DFT results

TiAgIn (P63/mmc), (11-20)-oriented surface, film thickness 4.6 Å; r2SCAN; electron work function 4.35 eV